Simulation summary

HSE12 gives Ge₂Sn₄Se₅Te in P3m1 (-1.5% biaxial strain parallel to (112̄0)) a computed smallest direct gap of 0.480 eV.

DFT-HSE06 gives Au₂AgSn₃In₂ in P4̄m2 a computed band gap of 0.00 eV.